PBEsol with spin–orbit coupling + Landauer transport gives the Mg-doped Σ3 (111)[1-10] coherent twin grain boundary of fcc Ir (sitting substitutionally on Ir positions, solute excess counted as 1.3 solute atoms per nm²) (remark: the same calculation in r2SCAN missed its lab check on pure metals' clean boundaries; may not be converged) a solute contribution to the specific grain boundary resistance of 0.11 fΩ m², a resistance–area product (RA) of 0.248 fΩ m², a R̄ of 31.0 % and a Landauer conductance per unit cross-sectional area of 1.252 ×10¹⁵ S/m².